Simulation summary

We ran r2SCAN meta-GGA on Zr3P (space group Pnma) and found that its shear modulus of elasticity is 61 GPa and its modulus of elasticity in tension is 157 GPa.
We ran r2SCAN+rVV10 on a LaMg3(110) [Fm-3m]/barium fluoride (110) [Fm-3m] junction (remark: this method failed a lab check: work of separation) and found that its interface separation energy is 0.582 J/m^2.
When a gallium phosphide (100) [F-43m]/CaGeN2(001) [I-42d] heterostructure is calculated with r2SCAN+rVV10 with HSE06 band edges, the valence band step from CaGeN2 to GaP is 1.13 eV and the conduction band step from CaGeN2 to GaP is -0.669 eV.
When ZrS2 on WSSe is calculated with r2SCAN+rVV10 with HSE06 band edges, the conduction band step from WSSe to ZrS2 is -1.63 eV.
We ran r2SCAN with HSE06 band edges on HfW in contact with silica (remark: a learned potential made the glass; doubtful) and found that its barrier height ΦBp is 5.34 eV.
When a cobalt disilicide (111) [Fm-3m]/zirconia(101) [P4_2/nmc] junction is calculated with r2SCAN+rVV10, the minimum interfacial distance is 1.72 angstrom and the interface dipole potential step ΔV is 1.17 eV.
We ran r2SCAN+rVV10 on R-3 MgTiO3(01-12) on R-3c Cr2O3(01-12), fit 2 and found that its interface separation energy is 3.30 J/m^2, its minimum interfacial distance is 1.94 angstrom and its interface dipole potential step ΔV is -0.388 eV.
We ran r2SCAN+rVV10 with HSE06 band edges on a zinc sulfide (110) [F-43m]/phosphorus(010) [Cmce] heterostructure and found that its valence band step from P to ZnS is -2.09 eV and its conduction band step from P to ZnS is 0.925 eV.
We ran r2SCAN+rVV10 on a tantalum nitride (100) [Fm-3m]/strontium zinc oxide (101) [Pnma] junction (remark: this method failed a lab check: work of separation) and found that its interface separation energy is 1.17 J/m^2.
When a samarium(0001) [P6_3/mmc]/gallium nitride (0001)A [P6_3mc] junction is calculated with r2SCAN+rVV10, the minimum interfacial distance is 2.16 angstrom and the interface dipole potential step ΔV is -2.26 eV.
We ran r2SCAN meta-GGA on Cd in Cu at 550 K and found that its free energy of solute segregation to grain boundaries is -0.513 eV, its grain boundary segregation energy for the lowest-energy site is -0.812 eV and its volume change per dissolved impurity atom is 8.48 Å3.
We ran r2SCAN+rVV10 on a lithium iodide (100) [Fm-3m]/strontium disulfide (112) [I4/mcm] junction, fit 3 and found that its interface separation energy is 0.510 J/m^2, its minimum interfacial distance is 2.43 angstrom and its interface dipole potential step ΔV is 0.622 eV.
When Fm-3m Pt(100) on C2/m Sr2Ru3O10(10-1) is calculated with r2SCAN+rVV10, the interface separation energy is 2.33 J/m^2, the minimum interfacial distance is 1.92 angstrom and the work function difference (Pt minus Sr2Ru3O10) is 0.624 eV.
When a gallium oxide (0001) [R-3c]/ZnPdF6(0001) [R-3] junction, fit 2 is calculated with r2SCAN+rVV10, the interface separation energy is 1.62 J/m^2, the minimum interfacial distance is 1.99 angstrom and the interface dipole potential step ΔV is -1.86 eV.
When a magnesium niobate (110) [Pbcn]/calcium metaniobate (010) [Pbcn] junction, fit 2 is calculated with r2SCAN+rVV10, the interface separation energy is 1.41 J/m^2, the minimum interfacial distance is 2.07 angstrom and the interface dipole potential step ΔV is -0.0809 eV.
We ran r2SCAN+rVV10 with HSE06 band edges on Im-3m K(100) on Fm-3m MgO(100) (remark: this method failed a lab check: a barrier's change between two metals on one substrate) and found that its barrier height ΦBn is 2.22 eV and its barrier height ΦBp is 4.48 eV.
We ran r2SCAN+rVV10 with HSE06 band edges on a hafnium oxide (001) [Pbca]/lanthanum borate (101) [Pnma] heterostructure and found that its valence band step from LaBO3 to HfO2 is -0.325 eV and its conduction band step from LaBO3 to HfO2 is -1.05 eV.
When Fd-3m ZnGa2O4(100) on Fd-3m CoAl2O4(100) is calculated with r2SCAN+rVV10 with HSE06 band edges, the valence band step from CoAl2O4 to ZnGa2O4 is -1.50 eV and the conduction band step from CoAl2O4 to ZnGa2O4 is -2.17 eV.
We ran r2SCAN+rVV10 on I4/mmm NbPd3(001) on Fm-3m NaCl(100) and found that its minimum interfacial distance is 2.66 angstrom and its interface dipole potential step ΔV is 2.54 eV.
When a potassium hexachloroplatinate (100) [Fm-3m]/potassium tetrachloroplatinate (001) [P4/mmm] heterostructure is calculated with r2SCAN+rVV10 with HSE06 band edges, the valence band step from K2PtCl4 to K2PtCl6 is -1.61 eV and the conduction band step from K2PtCl4 to K2PtCl6 is -1.75 eV.
We ran r2SCAN+rVV10 on a calcium tungstate (112) [I4_1/a]/lutetium niobate (010) [C2/c] junction and found that its interface separation energy is 0.969 J/m^2, its minimum interfacial distance is 2.28 angstrom and its interface dipole potential step ΔV is -0.0938 eV.
When barium on top of indium arsenide (100) is calculated with r2SCAN meta-GGA, the areal energy density of the interface is -3.28 J/m^2.
When the 2D heterostructure SiH/ZrSeS is calculated with r2SCAN+rVV10 with HSE06 band edges (remark: this method failed a lab check: barrier for holes), the valence band step from SiH to ZrSeS is -0.733 eV.
When I dissolved in Ag at 900 K is calculated with r2SCAN meta-GGA, the free energy of solute segregation to grain boundaries is -0.605 eV, the grain boundary segregation energy for the lowest-energy site is -0.850 eV and the volume change per dissolved impurity atom is 17.1 Å3.
We ran r2SCAN with HSE06 band edges on titanium disilicide on top of indium arsenide (100) (remark: this method failed a lab check: a barrier's change between two contacts on one III–V crystal; this method failed a lab check: a barrier's change between two nitrides or other such compounds on Si or Ge) and found that its barrier height ΦBn is -0.467 eV and its barrier height ΦBp is 0.717 eV.
When a SmSF(001) [P4/nmm]/zirconia(001) [P4_2/nmc] heterostructure is calculated with r2SCAN+rVV10 with HSE06 band edges (remark: 4f levels left out), the valence band step from ZrO2 to SmSF is 2.22 eV and the conduction band step from ZrO2 to SmSF is -1.43 eV.
We ran r2SCAN+rVV10 on a calcium oxide (100) [Fm-3m]/calcium magnesium nitride (10-11) [P-3m1] junction and found that its interface separation energy is 1.46 J/m^2, its minimum interfacial distance is 2.00 angstrom and its interface dipole potential step ΔV is -0.349 eV.
When calcium sulfide (100) [Fm-3m] contacted by MnIr(112) [P4/mmm] is calculated with r2SCAN+rVV10 with HSE06 band edges (remark: this method failed a lab check: a barrier's change between two metals on one substrate), the barrier height ΦBn is 0.967 eV and the barrier height ΦBp is 2.43 eV.
We ran r2SCAN+rVV10 on Fddd Ag2SO4(001) on Cmc21 Si2N2O(010) and found that its interface separation energy is 1.38 J/m^2, its minimum interfacial distance is 1.71 angstrom and its interface dipole potential step ΔV is -0.445 eV.
We ran r2SCAN+rVV10 on a thallium bismuth sulfide (10-14) [R-3m]/zinc gallate (100) [Fd-3m] junction and found that its minimum interfacial distance is 2.20 angstrom.
When zinc gallate (100) [Fd-3m] contacted by iron(100) [Im-3m] is calculated with r2SCAN+rVV10 with HSE06 band edges (remark: this method failed a lab check: a barrier's change between two metals on one substrate), the barrier height ΦBn is 0.516 eV and the barrier height ΦBp is 3.90 eV.
We ran r2SCAN+rVV10 on a scandium monosilicide (010) [Cmcm]/Zr2Se(110) [Pnnm] junction, fit 2 and found that its interface separation energy is 2.34 J/m^2, its minimum interfacial distance is 2.62 angstrom and its work function difference (ScSi minus Zr2Se) is -0.857 eV.